DFT results

[GLLB-SC] GeBi2Te4, freestanding sheet, -0.8% in-plane uniaxial strain perpendicular to the shortest lattice vector: electron effective mass m* = 0.13 m0